Computed values

[r²SCAN on HSE06 geometries] α-Al2O3 in R-3c, F on O's site next to interstitial H, charge -1, spin 1/2, about C1 symmetry, nucleus: Al with 5 O at 1.85 to 2.13 Å, with the most spin (remark: this charge is never the stable one): ²⁷Al CQ = -11.2 MHz, spin-up minus spin-down electron count in the atom's Voronoi cell = 0.288 electrons